First-principles data

Formula	Symmetry	System	Method	γ_surf [J/m²]
AlNiDy4	F-43m	(511)-oriented surface, no spin	r2SCAN meta-GGA	1.25